Simulation summary

formula, symmetry, case, theory, remark, highest optical phonon frequency at Γ [cm-1]
CrAg3, Pm-3m, -, PET-OMat-S (machine-learned potential), without LO-TO splitting, 178
intermetallic Zr2Ni3, #64, -, SevenNet-0 (machine-learned potential), without LO-TO splitting, 320
C7H9NO6S, P-1, at 1.5 GPa, r2SCAN+D3(BJ), without LO-TO splitting, 3245
MgZn2O3 (magnesium zinc oxide), #119, -, GGA-PBEsol, without LO-TO splitting, 579
Nb2Ru5Ir, Pmmm, -, PET-OMat-S (machine-learned potential), without LO-TO splitting, 193
C6H2F4O2, #14, -, PET-MAD-S 1.6+D3(BJ) (machine-learned potential), without LO-TO splitting, 3391
intermetallic Ti3MoCo2, #164, -, PET-OMat-S (machine-learned potential), without LO-TO splitting, 266
Co2NiCu3, P3m1, -, EAM (force field), without LO-TO splitting, 293
VZr2NbO8 (vanadium zirconium niobium oxide), #35, -, PET-OMat-S (machine-learned potential), without LO-TO splitting, 760
C4F6, #166, (0001) plane strained biaxially by +1%, HSE06+D3, without LO-TO splitting, 2441
Pd2SSe, P-4m2, -, GAM, without LO-TO splitting, 309
Pb4CdS5 (lead cadmium sulfide), #79, -, GGA-PBEsol, without LO-TO splitting, 227